Computed values

Q: What does the study of a defect (r²SCAN, against HSE06's band edges) give for the hydrogen interstitial (H_{i}) in LaBiO3 (R3c, no. 161)?
A: The ΔH_f of the defect at E_F = E_VBM + E_g/2 in its most favorable growth limit is 0.89 eV.